Simulation summary

* aminated monoclinic HfO$_{2}$(001) with 3.8 × 10¹⁴ cm⁻² bridging NH$_{2}$ and 3.8 × 10¹⁴ cm⁻² bridging OH, reaction O-H* + Ru(EtCp)2 → O-Ru(EtCp)* + EtCpH (Ru(EtCp)2 = bis(ethylcyclopentadienyl)ruthenium), supercell area 1.06 nm², p$_{gas}$ = 10 Pa: transition-state theory on r2SCAN+rVV10 (remark: this method missed its lab check on sticking probabilities; a higher saddle may lie on the way; crowded by its periodic images; the slab has a lower form) log10 of the net rate per site in s⁻¹, ignoring competing reactions (150 °C) -16.4, log10 of the net rate per site in s⁻¹, ignoring competing reactions (250 °C) -13.4, log10 of the net rate per site in s⁻¹, ignoring competing reactions (350 °C) -11.4, log10 of the net rate per site in s⁻¹, ignoring competing reactions (450 °C) -9.9